reaction Ru(EtCp)(dmpd)* → Ru(EtCp)* + dmpd* on Ru(10-15) precovered with 1.2 dmpd per nm², 1.69 nm² cell, dmpd: 2,4-dimethylpentadienyl
functional: harmonic transition-state theory on rev-vdW-DF2
remark: this method missed its lab check on clean surfaces' barriers; may be too fast, as any rise to the separated fragments isn't counted
log10 of the rate constant of the forward reaction in s⁻¹ at 200 °C: 11.3
log10 of the rate constant of the forward reaction in s⁻¹ at 300 °C: 11.7
log10 of the rate constant of the forward reaction in s⁻¹ at 400 °C: 11.9
base-10 logarithm of the reaction probability per incident gas molecule at 300 °C, if not blocked by the layer: 0.0

reaction Rh(MeCp)(chd)* → Rh(chd)* + (MeCp)* on Rh(211), chd: 1,3-cyclohexadiene
functional: harmonic transition-state theory on r2SCAN+rVV10//rev-vdW-DF2
remark: the same calculation in rev-vdW-DF2 missed its lab check on barriers; an adsorbate's ring lies on the surface, and has nearly left its metal; no saddle, as the path falls straight to the products; the slab's lower magnetic state isn't used
log10 of the rate constant of the forward reaction in s⁻¹ at 200 °C: 12.1
log10 of the rate constant of the forward reaction in s⁻¹ at 300 °C: 12.3
log10 of the rate constant of the forward reaction in s⁻¹ at 400 °C: 12.4

reaction Mo(PhEt)2* → Mo(PhEt)* + PhEt* on Mo(110) precovered with 9.1 H per nm², 1.75 nm² cell, PhEt: ethylbenzene
functional: harmonic transition-state theory on RPBE//rev-vdW-DF2
remark: the path may rise further; only an estimate, as no saddle converged; may be too fast, as any rise to the separated fragments isn't counted; the reactant is unbound in this method, so this means little
log10 of the rate constant of the forward reaction in s⁻¹ at 200 °C: -0.2

dissociation step c-CH(O)CHCHCHCH(ad) → c-C5H5(ad) + O(ad) on iridium (100)
functional: harmonic transition-state theory on r2SCAN+rVV10//rev-vdW-DF2
remark: the same calculation in rev-vdW-DF2 missed its lab check on barriers
log10 of the rate constant of the forward reaction in s⁻¹ at 200 °C: 5.8
log10 of the rate constant of the forward reaction in s⁻¹ at 300 °C: 7.1
log10 of the rate constant of the forward reaction in s⁻¹ at 400 °C: 8.1
log₁₀(k_−1/s⁻¹), reverse step, per site with θ = 1 for each reacting adsorbate, T = 300 °C: -0.9